DFT results

## monoclinic TaAg24Sb7S32(1 1 -1) surface [Cm]
r2SCAN results
surface energy per unit area: 0.29 J/m²